Formula & Space group & System & Theory & Calculated widest gap near the Fermi level [eV] & Calculated gap between filled and empty levels [eV] \\
\hline
orthorhombic CsKCdSn & Amm2 & neutral native potassium interstitial (Kᵢ), calculated in a cell of 32 atoms & DFT (PBEsol) & 0.229 & 0.000 \\